DFT results

DFT-r2SCAN run on Sc2Zr4Ga3N3 (scandium zirconium gallium nitride) (space group C2/c) finished: Drude plasma frequency = 3.22 eV, Fermi-surface rms average of vF = 5.00 ×10⁵ m/s, product of electrical resistivity ρ and carrier mean free path λ = 25.0 ×10⁻¹⁶ Ω m², smallest principal plasma frequency = 2.09 eV, maximum plasma frequency = 3.66 eV, resistivity–mean free path product along the best axis = 20.1 ×10⁻¹⁶ Ω m²
DFT-r2SCAN run on SrYbZn2O2S2 (space group P3m1) finished: Drude plasma frequency = 0.85 eV, Fermi-surface rms average of vF = 1.55 ×10⁵ m/s, product of electrical resistivity ρ and carrier mean free path λ = 250 ×10⁻¹⁶ Ω m², smallest principal plasma frequency = 0.46 eV, maximum plasma frequency = 0.98 eV, resistivity–mean free path product along the best axis = 181 ×10⁻¹⁶ Ω m²
DFT-r2SCAN run on Ag-Ga compound Ag3Ga (space group P-6m2) finished: Drude plasma frequency = 7.37 eV, Fermi-surface rms average of vF = 11.9 ×10⁵ m/s, product of electrical resistivity ρ and carrier mean free path λ = 11.5 ×10⁻¹⁶ Ω m², smallest principal plasma frequency = 7.14 eV, maximum plasma frequency = 7.80 eV, resistivity–mean free path product along the best axis = 11.3 ×10⁻¹⁶ Ω m²
DFT-r2SCAN run on Ca3Pd4Si2 (calcium palladium silicide) (space group C2/m) finished: Drude plasma frequency = 3.69 eV, Fermi-surface rms average of vF = 4.93 ×10⁵ m/s, product of electrical resistivity ρ and carrier mean free path λ = 19.6 ×10⁻¹⁶ Ω m², smallest principal plasma frequency = 2.03 eV, maximum plasma frequency = 4.59 eV, resistivity–mean free path product along the best axis = 12.6 ×10⁻¹⁶ Ω m²
DFT-r2SCAN run on Ti-Rh-Al compound Ti2RhAl (space group F-43m) finished: Drude plasma frequency = 2.74 eV, Fermi-surface rms average of vF = 2.37 ×10⁵ m/s, product of electrical resistivity ρ and carrier mean free path λ = 16.8 ×10⁻¹⁶ Ω m², transport spin polarisation = 70 %
DFT-r2SCAN run on Cr-Mn-Pt compound CrMnPt14 (space group P4/mmm) finished: Drude plasma frequency = 5.38 eV, Fermi-surface rms average of vF = 3.64 ×10⁵ m/s, product of electrical resistivity ρ and carrier mean free path λ = 6.90 ×10⁻¹⁶ Ω m², smallest principal plasma frequency = 4.99 eV, maximum plasma frequency = 5.56 eV, resistivity–mean free path product along the best axis = 6.65 ×10⁻¹⁶ Ω m²
DFT-r2SCAN run on LaIr (space group Cmcm) finished: Drude plasma frequency = 2.05 eV, Fermi-surface rms average of vF = 4.62 ×10⁵ m/s, product of electrical resistivity ρ and carrier mean free path λ = 59.8 ×10⁻¹⁶ Ω m², smallest principal plasma frequency = 1.42 eV, maximum plasma frequency = 2.86 eV, resistivity–mean free path product along the best axis = 34.4 ×10⁻¹⁶ Ω m²
DFT-r2SCAN run on Cu5 Sb1 Si1 (space group P4/mmm) finished: Drude plasma frequency = 6.71 eV, Fermi-surface rms average of vF = 10.4 ×10⁵ m/s, product of electrical resistivity ρ and carrier mean free path λ = 11.5 ×10⁻¹⁶ Ω m², smallest principal plasma frequency = 5.01 eV, maximum plasma frequency = 7.42 eV, resistivity–mean free path product along the best axis = 9.50 ×10⁻¹⁶ Ω m²
DFT-r2SCAN run on SmRe4Si2 (samarium rhenium silicide) (space group P42/mnm) finished: Drude plasma frequency = 3.78 eV, Fermi-surface rms average of vF = 4.23 ×10⁵ m/s, product of electrical resistivity ρ and carrier mean free path λ = 15.4 ×10⁻¹⁶ Ω m², smallest principal plasma frequency = 3.21 eV, maximum plasma frequency = 4.72 eV, resistivity–mean free path product along the best axis = 10.3 ×10⁻¹⁶ Ω m²
r2SCAN+U run on CoAlOsO6 (space group P-31c) finished: Drude plasma frequency = 0.53 eV, Fermi-surface rms average of vF = 1.63 ×10⁵ m/s, product of electrical resistivity ρ and carrier mean free path λ = 306 ×10⁻¹⁶ Ω m², smallest principal plasma frequency = 0.30 eV, maximum plasma frequency = 0.61 eV, resistivity–mean free path product along the best axis = 237 ×10⁻¹⁶ Ω m²
r2SCAN+rVV10 run on chromium ditelluride (space group Cmce) finished: Drude plasma frequency = 3.80 eV, Fermi-surface rms average of vF = 5.79 ×10⁵ m/s, product of electrical resistivity ρ and carrier mean free path λ = 20.4 ×10⁻¹⁶ Ω m², smallest principal plasma frequency = 2.68 eV, maximum plasma frequency = 4.48 eV, resistivity–mean free path product along the best axis = 14.7 ×10⁻¹⁶ Ω m²
DFT-r2SCAN run on Mn-Pt compound MnPt3 (space group P63/mmc) finished: Drude plasma frequency = 5.58 eV, Fermi-surface rms average of vF = 4.72 ×10⁵ m/s, product of electrical resistivity ρ and carrier mean free path λ = 8.32 ×10⁻¹⁶ Ω m², smallest principal plasma frequency = 5.32 eV, maximum plasma frequency = 6.07 eV, resistivity–mean free path product along the best axis = 6.84 ×10⁻¹⁶ Ω m²